Calculated properties

1. bare Ru(0001) versus amorphous Al2O3 with 7.2 F per nm², initial uptake of (1-ethyl-1,4-cyclohexadiene)(ethylbenzene)ruthenium with no inhibitor, precursor at 10 Pa: transition-state theory on r²SCAN+rVV10 (no better than guessing on published processes) (remark: this method missed its lab check on sticking probabilities; first steps on ideal surfaces, not a film's selectivity; one patch of a glass that a learned potential made; the limits are for a further step that takes 1 s or no time; the slab has a lower form; this approach missed its lab check on selectivity; uptake on Ru(0001) may be too high; uptake on fluorinated Al2O3 is rough) lower limit of log10 of the uptake rate on Ru(0001) over that on fluorinated Al2O3 at 150 °C 0.0, upper limit of log10[r(Ru(0001))/r(F-terminated Al2O3)] at 150 °C 15.2